First-principles data

Crystal  Space group  Case  Functional  Remark  Result
gaseous GeMe⁺  -  singlet, cation of: methylgermanium  ωB97X-D3(BJ)  -  Hirshfeld charge on the Ge atom 0.90 e; Hirshfeld charge on the methyl ligand 0.10 e
aqueous cleavage of the Sn-O bond of Sn(CH3)(OH)2-OSn(OH)2CH3 (a cluster model of a tin-oxo resist) by acid hydrolysis with H3O⁺  -  with 3 extra water molecules treated explicitly, 1 mol L⁻¹ etchant, via hydrolysis  PBE0-D3(BJ)/SMD//B3LYP-D4  this method missed its lab check; rough, as its top isn't a saddle; the metal has fewer neighbors than in many solids, so may react far more easily than its film; the metal may hold too few waters; ωB97M-V's barriers on metals are below measured ones; forms with a further bridge, which can be much lower, were left out  Gibbs energy barrier at 25 °C (largest rise from the reactants or any minimum reached first) 14.7 kJ/mol; log10 of the Eyring rate per bond in s⁻¹ (25 °C, 1 mol/L of etchant) 10.2
Cl_O in amorphous In-Ga-Zn-O (In:Ga:Zn = 1:4:1)  -  charge +1, as a chloride ion, with Cl bonded to Zn at 2.35 Å, Ga at 2.38 Å, In at 2.50 Å  r2SCAN meta-GGA  a learned potential made the glass  highest harmonic wavenumber of the defect's atoms, with the host held 294 cm-1; Bader charge of that Cl -0.61 e
amorphous InGaZnO₄  -  Zn atom (bonded to 4 O; to 5 O without the defect; 2.44 Å from the defect) at an O vacancy holding one H (charge +1; as H on metal; the missing O was bonded to 2 Ga and 1 Zn; nearest metals Ga at 1.9 Å, Zn at 2.4 Å, Ga at 2.9 Å, Ga at 3.0 Å and In at 3.5 Å)  LAK on r2SCAN geometries  such values missed their lab check; a learned potential made the glass  quadrupole coupling C_Q of ⁶⁷Zn 27.2 MHz
gaseous LiF⁻  -  doublet, anion of: lithium fluoride  ωB97X-D3(BJ)  -  zero-point energy 0.048 eV; harmonic wavenumber 768 cm-1
the gas-phase dissociation ZrCl2(OMe)⁻ → ZrCl2 + OCH3⁻  -  -  ωB97M-V//ωB97X-D3(BJ)  not checked against measurements  dissociation energy at 0 K 4.72 eV
gas-phase dissociative electron attachment e⁻ + SiHMe(OEt)2 → SiH(OEt)2 + CH3⁻  -  -  B2GP-PLYP-D3(BJ)//ωB97X-D3(BJ)  not checked against measurements  thermochemical threshold energy at 0 K 4.00 eV
CoAl (cobalt aluminide)  Pm-3m  unsupported 1.22-nm-thick nanosheet with (111) faces, made, 15 atomic planes thick, aluminum outermost on each side  DFT (PBEsol)  this method missed its lab check on elements' work functions  work function 4.60 eV